Q: What does r²SCAN molecular dynamics give for one impact of a neutral 15 eV Ar atom on freestanding graphene (incident along the normal, aimed at a point 0.1 Å from the highest C atom, on a line that passes 0.10 Å from C at the top and 1.36 Å from C at the top, slab at 0 K, depths below the host's highest atom, negative above it) (remark: one trajectory, not a mean)?
A: The change in potential energy ΔU at t = 1.3 fs is -0.03 eV, the change in potential energy ΔU at t = 8.9 fs is 0.18 eV, the change in potential energy ΔU at t = 16.8 fs is 2.00 eV, the change in potential energy ΔU at t = 28.6 fs is 8.46 eV, the change in potential energy ΔU at t = 70.2 fs is 6.36 eV and the change in potential energy ΔU at t = 98.8 fs is 6.49 eV.

Q: What does rev-vdW-DF2 give for In-for-S substitution in a freestanding 1T-phase HfS2 monolayer (remark: such values missed their lab check)?
A: The (2+/1+) defect level above the top of the valence band is 0.54 eV, the (2+/1+) defect level below the bottom of the conduction band is 0.68 eV and the CTL (+2/+1) w.r.t. vacuum is -5.98 eV.

Task: estimate the r2SCAN result for an O atom (neighbours Ga at 1.83 Å (which has 5 O), Ga at 1.89 Å (4 O), Ga at 1.94 Å (5 O); 3.16 Å from the defect) at an O vacancy holding one H (charge +1; as H on metal; the missing O was bonded to 3 Ga; nearest metals Ga at 1.7 Å, Ga at 2.1 Å, Ga at 2.3 Å, Ga at 3.3 Å and Ga at 3.3 Å) in a-Ga2O3 (remark: such values missed their lab check; a learned potential made the glass).
Answer: oxygen-17 quadrupolar coupling C_Q 5.69 MHz and η (EFG) 0.26

Q: What does LAK on r²SCAN geometries give for InSb (F-43m) with Si on 6.25% of the In sites (9.0×10²⁰ cm⁻³) (periodic array of neutral dopants, at the undoped r2SCAN+rVV10 lattice, no spin-orbit coupling) (remark: the same calculation in HSE06 missed its lab check)?
A: The calculated doping-induced band gap change between the host-like band edges is -0.175 eV.

Task: estimate the r²SCAN on HSE06 geometries result for a complex of tantalum at the hafnium position and indium at the hafnium position (Ta_Hf–In_Hf) in monoclinic HfO2 [P21/c] (charge +1, spin 1/2, about C1 symmetry, nucleus: O with 1 Ta at 2.03 Å, 1 Hf at 2.04 Å and 1 In at 2.11 Å, 2.81 Å from the atom with the most spin).
Answer: eQV_zz/h at the ¹⁷O nucleus 1.29 MHz and N↑ − N↓ in the atom's Voronoi cell 0.026 electrons

Q: What does HSE06 give for a complex of silicon at the boron position and carbon at the nitrogen position (Si_B–C_N) in h-BN [P63/mmc] (at the measured lattice, charge +1, spin 1/2, about Cs symmetry, nucleus: N with 3 B at 1.43 to 1.46 Å, 3.21 Å from the atom with the most spin, mean of 2 alike)?
A: The ¹⁴N A-tensor eigenvalue of smallest magnitude is 0.74 MHz, the principal component of A(¹⁴N) with the second-largest magnitude is 0.79 MHz, the largest-magnitude principal component of the nitrogen-14 hyperfine interaction is 3.58 MHz and the core spin-polarisation contribution to the ¹⁴N Fermi contact term is -0.80 MHz.

Task: estimate the G0W0@ωB97X-D3(BJ)//ωB97X-D3(BJ) result for gaseous HNEt2 (name: diethylamine) (remark: not checked against measurements).
Answer: IE of occupied level 12, numbered from the top with degenerate levels merged 20.2 eV, IE of occupied level 13, numbered from the top with degenerate levels merged 20.3 eV, IE of occupied level 14, numbered from the top with degenerate levels merged 23.1 eV, IE of occupied level 15, numbered from the top with degenerate levels merged 24.5 eV and IE of occupied level 16, numbered from the top with degenerate levels merged 28.1 eV

Task: estimate the rev-vdW-DF2//r²SCAN+rVV10 result for the ligand transfer F* + Si(CH3)3(NMe2) → NMe2* + SiF(CH3)3, which hands NMe2 to a top Si atom (originally bonded to 3 O and 1 F) on am-SiO2 with 4.1 F per nm² of surface (simulation cell with a 1.45 nm² cross-section parallel to the surface) (remark: r2SCAN+rVV10 missed its lab check on barriers; a higher saddle may lie on the way; one patch of a glass that a learned potential made; the surface is metastable, as it has a lower form).
Answer: Ea from the adsorbed state 1.09 eV, transition-state energy relative to the separated reactants 0.64 eV, backward barrier from the adsorbed product state 1.07 eV and largest cumulative energy rise from any state to a later one on the reaction and desorption pathway 1.09 eV

Task: estimate the HSE06 on r²SCAN geometries result for an O atom (bonded to 2 In and 2 Zn at 1.99 to 2.27 Å) in a-InZnO (In:Zn = 1:3) (undefected host, quenched structure no. 6) (remark: such values missed their lab check; a learned potential made the glass).
Answer: oxygen-17 quadrupolar coupling C_Q 2.57 MHz

Q: What does HSE06 give for Cr on La's site in hexagonal La2O3 [P-3m1] (net spin 0 μB at charge +3 and 1 μB at charge +2) (remark: such values missed their lab check)?
A: The Franck–Condon shift dFC in charge state +3, from the geometry of charge state +2 is 1.15 eV, the Huang–Rhys factor on the q = +3 potential energy surface, starting from the q = +2 structure is 36, the effective phonon energy at charge +3, +3/+2 configuration coordinate is 27 meV, the Franck–Condon shift dFC in charge state +2, from the geometry of charge state +3 is 1.18 eV, the Huang–Rhys factor on the q = +2 potential energy surface, starting from the q = +3 structure is 36 and the effective phonon energy at charge +2, +3/+2 configuration coordinate is 28 meV.

Q: What does optB86b-vdW on r²SCAN geometries give for titanium at the molybdenum position (Ti_Mo) in intermetallic Mo3Al [Pm-3n] (chemical potentials bounded by the elemental phases or spontaneous vacancy formation, competing compounds not considered) (remark: not checked against measurements)?
A: The defect formation energy of dissolved Ti, Mo-rich chemical potentials, bulk Ti reference is -0.42 eV and the defect formation energy of dissolved Ti, Al-rich chemical potentials, bulk Ti reference is -0.72 eV.

Task: estimate the HSE06 on r²SCAN geometries result for an O atom (neighbours Ga at 1.87 Å (which has 4 O), Ga at 1.87 Å (4 O), Zn at 2.04 Å (4 O), Zn at 2.41 Å (4 O); 3.22 Å from the defect) at an O vacancy holding one H (charge -1; as H on metal; the missing O was bonded to 1 Ga and 2 Zn; nearest metals Zn at 1.5 Å, Zn at 2.1 Å, Ga at 2.7 Å, Ga at 2.9 Å and Ga at 3.4 Å) in amorphous Ga-Zn oxide (Ga:Zn = 1:1) (remark: such values missed their lab check; a learned potential made the glass; metals trap two of the electrons).
Answer: oxygen-17 quadrupolar coupling C_Q 2.87 MHz and η (EFG) 0.56

Task: estimate the ωB97M-V/SMD//B3LYP-D4 result for the intermediate in the aqueous cleavage of the Ga-N bond of Ga(OH)F(H2O)-NHGa(OH)2(H2O) (a cluster model of GaN) by HF with H3O⁺ (3 further explicit waters, etchant at 1 mol/L, its parts already together, a path on which the metal first binds the new group; at this point: with the bond whole and a new group other than water on the metal).
Answer: WBI(Ga–N_leaving) 0.54, IAO net charge q(Ga) of the central atom 1.43 e and charge of the departing N atom in the intrinsic atomic orbital basis -0.95 e

Q: What does PBEsol give for Sr-deficient perovskite SrHfO3 with 1 Sr-site vacancy and 2 Sr-site Bi per 8 f.u. (most stable of the arrangements considered, mechanically free, symmetry Pm, pseudocubic a, b, c from shortest to longest) (remark: not checked against measurements; includes local shifts around the defects)?
A: The average polar displacement of Hf along a is 0.000 angstrom, the site-averaged Hf polar displacement δb is 0.020 angstrom and the mean Hf polar displacement along the c axis is 0.040 angstrom.

Q: What does r2SCAN give for an In atom (neighbours O at 2.07, 2.09, 2.16, 2.23, 2.37 and 2.55 Å; nearest metal Ga at 3.20 Å; 3.06 Å from the defect) at interstitial H (charge +1; as a hydroxyl; nearest metals In at 2.5 Å, In at 2.5 Å, In at 2.8 Å, In at 3.0 Å and In at 3.1 Å) in amorphous In-Ga oxide (In:Ga = 2:1) (remark: such values missed their lab check, which had only other elements; a learned potential made the glass; the sign means little, as η is near 1)?
A: The indium-115 quadrupolar coupling C_Q is 299 MHz and the η (EFG) is 0.90.

Q: What does DD-PBE0 on HSE06 geometries give for Ga on In's site next to Ga on In's site in bixbyite In2O3 [Ia-3] (charge +1, spin 1/2, on the In site with 6 O at a mean 2.18 Å and the In site with 6 O at a mean 2.19 Å, about C1 symmetry, nucleus: Ga with 6 O at 1.97 to 2.09 Å, part of the defect, 2.08 Å from the atom with the most spin)?
A: The ⁶⁹Ga quadrupole coupling constant is 13.3 MHz and the N↑ − N↓ in the atom's Voronoi cell is -0.008 electrons.